Within HSE, HgMn3SeTe3 (P3m1, #156) (remark: not the ground state) is found to have a net moment of 1.88 μB per atom.
Within r²SCAN, Ti2PdNi3Al2 (P-4m2, #115) (+4.5% [001]/[100] shear strain) is found to have a lowest optical phonon at the zone centre (negative if imaginary) of 86.17 cm⁻¹.
Within r²SCAN, Cs2HgTe2 (I4/mmm, #139) is found to have a calculated smallest direct gap of 2.001 eV.
SrZnSi (P63/mmc) was studied in GGA-PBEsol, where its lowest optical phonon at the zone centre (negative if imaginary) equals 88.53 cm⁻¹.
LaZrCu2Sb2 (P-3m1, #164) was studied in r2SCAN+SOC (remark: doubtful: the average over energy may be far from the value at the Fermi level itself, and can even change the other way), where its density of states within about 0.2 eV of the Fermi level equals 0.416 states/eV per atom.
CuInSiS4 (I-4, #82) (biaxial ε∥ = -0.5%, (001) plane) was studied in GGA-PBEsol, where its energy relative to the unstrained cell equals 0.144 meV/atom and its mean in-plane stress, positive in tension equals -0.220 GPa.
MgZn5Se6 (P3m1) was studied in GGA-PBEsol (remark: without LO-TO splitting), where its top optical phonon equals 323 cm⁻¹.
Within GGA-PBEsol, Zr2AuZn (P4mm) is found to have a bulk modulus of 128 GPa.
Within GGA-PBEsol, Sc2TiZnC (P4/mmm, #123) is found to have an energy of formation of -0.46 eV per atom.
Hf3Nb3Pd2 (Immm, #71) was studied in GGA-PBEsol (remark: doubtful: the cell and its end members may not have kept one structure), where its energy of mixing from Nb3Pd and Hf3Pd in the Cmmm structure equals 52.57 meV/atom.
In2BiSbS6 (Pmn21, #31) (+1.5% (100) biaxial strain, out-of-plane dimension fixed) was studied in RS-DDH, where its calculated smallest direct gap equals 2.586 eV.
BeCd4Se2Te3 (Cm, #8) was studied in r²SCAN, where its hole mass (harmonic mean over directions) equals 0.285 m_e.
Within vdW-DF2, BaV2PdO8 (P-3, #147) is found to have a mean electron mass of 3.60 electron masses.
Within HSE, CdIn4P4Se (R3m, #160) is found to have a calculated smallest direct gap of 1.234 eV.
Within revTPSS, La3Au3SbP2H3 (R3) (remark: doubtful: it includes the strain energy of another functional's geometry) is found to have an energy of formation of -0.76 eV per atom.
Within HSE, W4C2SiGe (P-6m2) is found to have a bulk modulus of 268 GPa.
Within r2SCAN+D3(BJ), Zr3S3Se2Te (Cm, #8) (biaxial ε∥ = -1.5%, (001) plane) is found to have a volume of 24.9 Å³ per atom.
Within PET-MAD-S 1.6 (machine-learned potential), SrSF (C2/m, #12) is found to have an energy of formation of -2.96 eV per atom.
Hf4AuGa (I422, #97) was studied in r²SCAN, where its resistivity times mean free path, ρλ (along c) equals 7.898 10⁻¹⁶ Ω m².
Cd3Zn3S2Te4 (Cm, #8) was studied in mTASK, where its calculated band gap equals 1.54 eV.
Within r²SCAN, Li3RhO4 (Cmmm) (-2% biaxial strain in the (010) plane) is found to have a highest zone-centre vibration of the computed cell of 682.0 cm⁻¹, a largest spin moment on one atom of 0.916 μB, an energy relative to the unstrained cell of 4.297 meV/atom and a mean in-plane stress, positive in tension of -4.112 GPa.
A15 Nb3Rh was studied in PET-OMAD-S (machine-learned potential), where its bulk modulus equals 183 GPa.
Within GGA-PBEsol, Sc2InN3 (C2/m, #12) is found to have a calculated band gap of 0.81 eV.
Within PET-OMat-S+D3(BJ) (machine-learned potential), CdZn2S3 (P63mc) is found to have a mean lattice thermal conductivity at 300 K of 9.357 W/(m K), a lattice thermal conductivity across the c axis at 300 K of 9.688 W/(m K), a lattice thermal conductivity along the c axis at 300 K of 8.696 W/(m K) and a mean lattice thermal conductivity at 300 K with a single isotope of each element of 9.914 W/(m K).